Computed values

We ran HISS on CrCo2 [Cmcm, orthorhombic] and found that its theoretical electronic band gap is 0.0 eV.